Calculated properties

Formula	System	Theory	Remark	Result
Mo thermal ALD on Mo(111) with Mo(C6H6)2 as the precursor and H2 as the co-reactant	doses: 10 Pa for 2 s then 100 Pa for 10 s, with 5 s purges	a mean-field microkinetic model on RPBE//rev-vdW-DF2 (worse than guessing on published processes)	this model missed its lab check; the model has no sink for the precursor's carbon, so any that stays limits growth; no growth of Mo; that may be false, as this functional puts deposition too far uphill	net growth per cycle (GPC) of Mo at 100 °C 0.00 atoms/nm²; net growth per cycle (GPC) of Mo at 200 °C 0.00 atoms/nm²; net growth per cycle (GPC) of Mo at 300 °C 0.00 atoms/nm²; net growth per cycle (GPC) of Mo at 400 °C 0.00 atoms/nm²
thermal (non-plasma) ALD process for Mo5Si3 on Si-terminated Mo5Si3(110) with sequential bis(cyclopentadienyl)molybdenum dihydride and Si3H8 exposures	doses: 10 Pa for 2 s then 100 Pa for 10 s, with 5 s purges	a mean-field microkinetic model on r2SCAN+rVV10//rev-vdW-DF2 (worse than guessing on published processes)	this model missed its lab check; the model has no sink for the precursor's carbon, so any that stays limits growth; no growth of Mo5Si3; that may be false, as this functional puts deposition too far uphill	net growth per cycle (GPC) of Mo at 100 °C 0.00 atoms/nm²; net growth per cycle (GPC) of Si at 100 °C 0.00 atoms/nm²
three-step thermal ALD of MoSi2 (MoF5 pulse, then SiCl4 pulse, then H2 pulse) on Si-terminated hexagonal MoSi2(10-11)	doses: 10 Pa for 2 s then 100 Pa for 10 s then 100 Pa for 10 s, with 5 s purges	a mean-field microkinetic model on RPBE//rev-vdW-DF2 (worse than guessing on published processes)	this model missed its lab check; saturation is unsure, as dense layers rebuild the surface; no growth of MoSi2; that may be false, as this functional puts deposition too far uphill	net growth per cycle (GPC) of Mo at 100 °C 0.00 atoms/nm²; net growth per cycle (GPC) of Si at 100 °C 0.00 atoms/nm²; net growth per cycle (GPC) of Mo at 200 °C 0.0095 atoms/nm²; net growth per cycle (GPC) of Si at 200 °C -0.014 atoms/nm²; net growth per cycle (GPC) of Mo at 300 °C 0.023 atoms/nm²; net growth per cycle (GPC) of Si at 300 °C 0.00 atoms/nm²